Simulation summary

formula; space group; case; experimental value; functional; theoretical energy band gap [eV]
corundum-type In2O3; R-3c; (0001) surface, 7.3 Å film; bulk In2O3 (corundum (α), R-3c): optical gap 3.7 eV; HSE06@PBE; 3.01